Computed values

Formula, Symmetry, Case, Functional, Remark, "E − E(P-1 order, 46% unlike pairs) [meV per atom]"
triclinic AgAu₃O₄, P-1, P-1 atomic arrangement with 43% mixed pairs, SOGGA, doubtful: it includes the strain energy of another functional's geometry, -1.764